[PBEsol] TaMn₂Ga in P4/mmm, +3.6% (001) biaxial strain, out-of-plane dimension fixed (remark: doubtful): orbital moment m_orb of the most strongly magnetic element = 0.045 Bohr magnetons
[PBEsol] Fe2Co in P-3m1, -2.4% biaxial strain in the (0001) plane: orbital moment m_orb of the most strongly magnetic element = 0.049 Bohr magnetons, ΔE vs. the undeformed cell = 18.92 meV/atom, half-trace of the in-plane stress tensor (compression negative) = -11.50 GPa
[r2SCAN] MnAl2 in P4/mmm (remark: doubtful): orbital moment m_orb of the most strongly magnetic element = 0.005 Bohr magnetons
[LDA] L12 FePt₃, -0.8% isotropic strain within the (001) plane (remark: not the ground state): orbital moment m_orb of the most strongly magnetic element = 0.113 Bohr magnetons, ΔE vs. the undeformed cell = 2.018 meV/atom, half-trace of the in-plane stress tensor (compression negative) = -2.873 GPa
[PBEsol] Sc₂CoAl in P4/mmm, in the unit cell of Sc₂CoIn: orbital moment m_orb of the most strongly magnetic element = 0.036 Bohr magnetons
[LDA] VCo in Pm-3m, +3% uniaxial deformation along [111]: orbital moment m_orb of the most strongly magnetic element = 0.032 Bohr magnetons, ΔE vs. the undeformed cell = 7.655 meV/atom, applied uniaxial stress (σ > 0 for tension) = 7.134 GPa
[LDA] CoPd in R-3m, under 12 GPa: orbital moment m_orb of the most strongly magnetic element = 0.106 Bohr magnetons
[PBEsol] FePt₂Ni in Pmmm: orbital moment m_orb of the most strongly magnetic element = 0.073 Bohr magnetons
[PBEsol] MnAlSi in P4/nmm: orbital moment m_orb of the most strongly magnetic element = 0.017 Bohr magnetons, νH = 0.298, polycrystalline longitudinal elastic wave velocity vl = 7.414 km s⁻¹, transverse acoustic velocity vT in polycrystalline form = 3.976 km s⁻¹, Debye temperature (elastic) = 553.1 K
[PBEsol] MnCo₂InN in P4/mmm: orbital moment m_orb of the most strongly magnetic element = 0.021 Bohr magnetons, νH = 0.293, polycrystalline longitudinal elastic wave velocity vl = 5.287 km s⁻¹, transverse acoustic velocity vT in polycrystalline form = 2.862 km s⁻¹, Debye temperature (elastic) = 425.3 K
[BEEF-vdW] CoNiAl in I4mm: orbital moment m_orb of the most strongly magnetic element = 0.052 Bohr magnetons
[r2SCAN] CrZrNbN₃ in I4mm (remark: doubtful): orbital moment m_orb of the most strongly magnetic element = -0.022 Bohr magnetons
[LDA] MnFe₄Al₃ in P4/mmm (remark: doubtful): orbital moment m_orb of the most strongly magnetic element = 0.020 Bohr magnetons, νH = 0.257, polycrystalline longitudinal elastic wave velocity vl = 7.518 km s⁻¹, transverse acoustic velocity vT in polycrystalline form = 4.298 km s⁻¹, Debye temperature (elastic) = 642.5 K
[LDA] B2 NiMn, -0.5% isotropic strain within the (001) plane: orbital moment m_orb of the most strongly magnetic element = 0.014 Bohr magnetons, ΔE vs. the undeformed cell = 0.104 meV/atom, half-trace of the in-plane stress tensor (compression negative) = -0.360 GPa
[rVV10] MnCoAl₂ in P4/mmm: orbital moment m_orb of the most strongly magnetic element = 0.022 Bohr magnetons
[r2SCAN] CrAl₃ in I4/mmm (remark: not the ground state; doubtful): orbital moment m_orb of the most strongly magnetic element = -0.004 Bohr magnetons